Computed values

Compound	Case	Method	Remark	¹⁷O QCC (C_Q) [MHz]	EFG tensor asymmetry
amorphous InGaZnO4 with a low mass density of 5.53 g cm⁻³	O atom (neighbours Zn at 1.95 Å (which has 4 O), Zn at 1.95 Å (5 O), In at 2.04 Å (5 O); 2.46 Å from the defect) at interstitial H (charge -1; as H on metal; nearest metals In at 1.7 Å, Zn at 2.7 Å, In at 2.7 Å, Zn at 3.9 Å and Ga at 3.9 Å)	HSE06 on r²SCAN geometries	such values missed their lab check; a learned potential made the glass; usually not the lowest form at this charge; includes a lasting rearrangement of the glass	4.96	0.70